Simulation summary

crystal  space group  functional  remark  energy of mixing from ZrSn3S8 and HfSn3S8 in the P3m1 structure [meV/atom]
monoclinic hafnium zirconium tin sulfide HfZrSn₆S₁₆  Cm  HSE06+D3(BJ)  doubtful: it includes the strain energy of another functional's geometry  0.036